r²SCAN predicts that an O atom (bonded to 3 In and 1 Ga; 3.62 Å from the defect) at an O vacancy (charge +2; the missing O was bonded to 1 In, 1 Ga and 2 Zn; nearest metals In at 2.2 Å, Ga at 2.4 Å, Zn at 2.4 Å, Zn at 2.5 Å and In at 3.6 Å) in InGaZnO4 (amorphous, quench rate = 270 K/ps) (remark: such values missed their lab check; a learned potential made the glass) has a quadrupole coupling C_Q of ¹⁷O of 2.57 MHz and a field-gradient asymmetry η of 0.15.
r²SCAN predicts that a V_O in a TiN(001)-electrode stack of amorphous HfO2 (7.2 angstrom from the electrode's outer atomic plane at interface no. 2, inside non-crystalline HfO2, bonding partners 3 Hf, 8.6×10¹³ per square centimetre) (remark: one site in one model; only metastable here; includes a wider rearrangement of the stack; not checked against measurements) has a formation energy at the electrode's Fermi level (against O2 molecules) of 6.31 eV, a scavenging energy to move this site's O into the electrode (negative if favourable) (between the electrode's inner atoms) of 7.90 eV, a scavenging energy to move this site's O into the electrode (negative if favourable) (in a vacancy of N that the electrode already has) of 1.68 eV and an energy to move this site's O to the nearer interface (negative if favourable) of 1.53 eV.